La2NiRhO6 (P2_1/c) by r2SCAN+U → D_calc 7.24 g/cm³, energy relative to competing phases -26 meV per atom
Ca3Hf2O7 (Cmcm) by r²SCAN → D_calc 6.06 g/cm³, energy relative to competing phases 54 meV per atom, cohesive energy 6.77 eV atom⁻¹
BaIn2Te2S2 (F222) by r2SCAN+rVV10 → D_calc 4.89 g/cm³, energy relative to competing phases 79 meV per atom, cohesive energy 3.74 eV atom⁻¹
orthorhombic antiperovskite Ca3AsN by r2SCAN+rVV10 → D_calc 3.29 g/cm³, energy relative to competing phases -139 meV per atom, cohesive energy 4.23 eV atom⁻¹
ZrAuIn (F-43m) by r²SCAN → D_calc 9.90 g/cm³, energy relative to competing phases -73 meV per atom, cohesive energy 4.44 eV atom⁻¹
anti-Ruddlesden-Popper Ca4P2O by r2SCAN+rVV10 → D_calc 2.64 g/cm³, energy relative to competing phases -42 meV per atom, cohesive energy 4.62 eV atom⁻¹
wurtzite LiBr (P63mc) by r2SCAN+rVV10 → D_calc 2.94 g/cm³, energy relative to competing phases 13 meV per atom, cohesive energy 3.27 eV atom⁻¹ [measured: LiBr (phase not stated): density = 3.464 g/cm³ (298 K, cubic); LiBr (rock salt, Fm-3m): cohesive energy = 3.1 eV per atom]
ordered Ta0.5Nb0.5C (R-3m) by r²SCAN → D_calc 11.06 g/cm³, energy relative to competing phases 18 meV per atom, cohesive energy 8.07 eV atom⁻¹, density of states at the Fermi level 0.33 per eV per atom
monoclinic K2TeBr6 (P21/c) by r2SCAN+rVV10 → D_calc 3.83 g/cm³, energy relative to competing phases -52 meV per atom, cohesive energy 2.63 eV atom⁻¹
NaPt3O6 (Cmmm) by r²SCAN → D_calc 10.12 g/cm³, energy relative to competing phases -21 meV per atom, cohesive energy 4.38 eV atom⁻¹, density of states at the Fermi level 0.16 per eV per atom
BaCu6As2 (P4/mmm) by r2SCAN+rVV10 → D_calc 7.42 g/cm³, energy relative to competing phases 16 meV per atom, cohesive energy 4.01 eV atom⁻¹, density of states at the Fermi level 0.33 per eV per atom
rock-salt SnS (Fm-3m) by r²SCAN → D_calc 5.10 g/cm³, energy relative to competing phases 96 meV per atom, cohesive energy 3.50 eV atom⁻¹, density of states at the Fermi level 0.01 per eV per atom [measured: SnS (Pnma): cohesive energy = 682 kJ/mol, or 3.53 eV per atom (heats of formation); SnS (herzenbergite, Pnma): density = 5.22 g/cm³]
antifluorite Li2S (Fm-3m) by r2SCAN+rVV10 → D_calc 1.67 g/cm³, energy relative to competing phases -793 meV per atom, cohesive energy 3.62 eV atom⁻¹ [measured: density = 1.64 g/cm³, cohesive energy = 3.583 eV per atom (experimental atomization energy per formula unit)]
rorisite (CaClF) (P4/nmm) by r²SCAN → D_calc 3.06 g/cm³, energy relative to competing phases -28 meV per atom, cohesive energy 4.94 eV atom⁻¹
ThSi (Cmcm), no spin by r²SCAN → D_calc 8.84 g/cm³, cohesive energy 6.01 eV atom⁻¹, density of states at the Fermi level 0.57 per eV per atom [measured: ThSi (B27, Pnma): density = 9.03 g/cm³ (calculated from lattice constants, X-ray)]
Ba4AlSbO8 (Cmmm) by r²SCAN → D_calc 6.38 g/cm³, energy relative to competing phases -3 meV per atom, cohesive energy 5.42 eV atom⁻¹
colquiriite-type LiCaCoF6 by r²SCAN → D_calc 3.47 g/cm³, energy relative to competing phases -4 meV per atom, cohesive energy 4.62 eV atom⁻¹
Fe4Al3 (I4/mmm) by r²SCAN → D_calc 5.67 g/cm³, energy relative to competing phases 38 meV per atom, cohesive energy 4.40 eV atom⁻¹, density of states at the Fermi level 0.33 per eV per atom
V2O5 (C2/m) by r2SCAN+rVV10 → D_calc 3.50 g/cm³, energy relative to competing phases 15 meV per atom, cohesive energy 5.94 eV atom⁻¹ [measured: V2O5 (Pmmn): cohesive energy = 5.68 eV per atom (atomization enthalpy at 298 K, from measured heats, thermochemical cycle); V2O5 (orthorhombic, Pmmn): density = 3.36 g/cm³]
AgHg2GaSe4 (I-42m) by r2SCAN+rVV10 → D_calc 6.96 g/cm³, energy relative to competing phases 14 meV per atom, cohesive energy 2.68 eV atom⁻¹
C15 LaOs2 by r²SCAN → D_calc 14.98 g/cm³, cohesive energy 6.70 eV atom⁻¹, density of states at the Fermi level 1.071 per eV per atom
Fe8Co2Ge (C2/m) by r²SCAN → D_calc 8.17 g/cm³, energy relative to competing phases 53 meV per atom, cohesive energy 4.67 eV atom⁻¹, density of states at the Fermi level 0.49 per eV per atom
Bi2FeGaO6 (P1) by r2SCAN+U → D_calc 7.95 g/cm³, energy relative to competing phases 20 meV per atom
Mn2CrSbO6 (P2_1/c) by r2SCAN+U → D_calc 5.92 g/cm³, energy relative to competing phases 31 meV per atom